With PBE0-D3(BJ), we obtain for the gas-phase reaction Pt(C5Me5)Me3 → PtMe3 + C5Me5 a shortest Pt-C distance to the leaving ligand in the reactant of 2.281 Å, a longest Pt-C distance to the leaving ligand in the reactant of 2.294 Å, a total Wiberg-Mayer bond order to the leaving ligand of 0.86, a Bader charge on the leaving ligand in the reactant of -0.09 e and an electronic dissociation energy to unrelaxed fragments of 463 kJ/mol.